Simulation summary

HSE06+D3 gives an atomically thin sheet of alpha-ZrI2 (P21/m) (2 layers) a mean distance to the nearest neighbour of 2.917 Å, a height between the outermost atoms of 12.04 Å and a mean spacing of the layers of 7.667 Å.
r²SCAN gives the (100) surface of ZnVO3 (Pnma) (10.2 Å film) a mean distance to the nearest neighbour of 1.854 Å, a distance between the film's outermost nuclei of 9.800 Å and a shortest distance between two atoms of 1.707 Å.